- molybdenum(IV) telluride, 2D sheet: LDA EA 3.90 eV
- Sb2Ge2S5, sheet: GGA-PBE EA 4.92 eV
- WSSe, sheet: LDA (remark: doubtful) EA 4.16 eV
- HfNBr, sheet: LDA EA 4.42 eV